Calculated properties

| crystal | system | method | remark | initial-state In 1s binding-energy shift (relative to its element's mean in the defect-free film) [eV] | initial-state In 1s binding-energy shift (relative to the same atom without the defect) [eV] |
|---|---|---|---|---|---|
| amorphous InGaZnO4 of low density (5.24 g/cm³) | In atom (neighbours O at 2.04, 2.17, 2.20 and 2.42 Å; H at 1.79 Å; nearest metal Zn at 3.03 Å; 1.79 Å from the defect) at interstitial H (charge -1; as H on metal; nearest metals In at 1.8 Å, In at 2.8 Å, Ga at 3.0 Å, Zn at 3.2 Å and In at 3.3 Å) | r2SCAN | not checked against measurements; a learned potential made the glass; usually not the lowest form at this charge; includes a lasting rearrangement of the glass; without the cell's charged background, about 0.2 eV higher per unit of positive charge; with the core hole its sign may differ | -0.15 | -0.50 |